Calculated properties

Y2Sc2InN5 in R3m | r2SCAN | formation enthalpy -1.61 eV/atom
HfPt2SSe5 in P3m1 | r²SCAN+rVV10 | formation enthalpy -0.81 eV/atom
H6O2ICl in R3m, #160 | LDA (remark: doubtful: it relaxed to a cell whose proportions differ from the given one's by over 8%) | formation enthalpy -1.11 eV/atom
NaAg2ScCl6 in R3, #146 | HSE06 | formation enthalpy -1.57 eV/atom